DFT results

crystal, symmetry, system, functional, result
AlTe₂I (013), I2₁2₁2₁, -, r2SCAN meta-GGA, surface energy 0.10 J/m2
In₃LaO₆, Ia3̄, -, r2SCAN meta-GGA, volume 14.4 Å³/atom
NiCoSe4, Pca21, -, r2SCAN meta-GGA, bulk modulus 84 GPa
Al₁₁FeMn₃, P1, "double counting: fixed, bands: r2scan, kelvin: 600", r2SCAN+DMFT at 600 K with a fixed double counting, "magnetic ions' share of the states at the poorer edge of the gap by DMFT, taken as 0 if there is no gap or a wide band sets it 0.00 %"
SnAlO₂, I4/mmm, -, r2SCAN+rVV10, energy of formation -2.12 eV/atom
AlCuLa₂O₆ (011̄8), R32, -, r2SCAN+U, surface energy 1.37 J/m2
Ir₃La₅Ba, C2/m, -, r2SCAN meta-GGA, largest atomic moment 0.17 μB; magnetisation 0.00 T; size of the spin polarisation at Fermi level 0.00 %; lead of parallel spins over the best other order -5 meV per magnetic atom
WPbBa₂O₆, Fm3̄m, -, r2SCAN meta-GGA, density 7.72 g/cm³; energy above competing phases 103 meV/atom; cohesive energy 5.70 eV/atom